Computed values

According to r2SCAN+rVV10, a C atom (bonded to 3 H and C) of intact adsorbed SiMe3(OEt) on hydroxylated monoclinic ZrO2(-111), with 4.5 bridging OH per nm² (coverage 0.75 per nm²) (remark: a bond of the surface opens) has a bond length d(C-H) of 1.09 Å, a d_C-C of 1.51 Å and a vertical offset Δz from the highest non-H atom of the pre-adsorption surface of 2.3 Å.
According to r2SCAN+rVV10, a C atom (in C4H12NO3Si; bonded to 3 H and Si) of the adsorbed product of the step O-SiMe2(NMe2)* + O3 → O-SiMe(NMe2)(OOOMe)* (earlier: SiMe2(NMe2)2 binds at O-H and loses NMe2 as HNMe2) on low-cristobalite SiO2 (101) facet terminated by single silanols at 4.9/nm² (at a coverage of 0.61/nm²) (remark: the product may have lower forms) has a bond length d(C-H) of 1.09 Å, a bond length d(C-Si) of 1.84 Å and a vertical offset Δz from the highest non-H atom of the pre-adsorption surface of 1.7 Å.